Simulation summary

According to r²SCAN, a (110)-oriented NiRh$_5$Ir$_4$ surface (#123) (7.6-Å-thick slab) has a surface energy σ of 2.89 J/m2.
According to PET-OMAD-S (machine-learned potential), a (101)-oriented Ga$_3$Zr$_5$ surface (#140) (9.5-Å-thick slab) has a surface energy σ of 1.69 J/m2.
At the r2SCAN+SOC level, a (001)-oriented SnCuAuAg surface (#11) (10.4-Å-thick slab) (remark: doubtful: it includes the strain energy of another functional's geometry) shows a surface energy σ of 0.58 J/m2.
At the HSE level, the (111) surface of Fr2PdBr6 (Fm-3m) (18.6 Å film) shows a surface energy σ of 0.06 J/m2.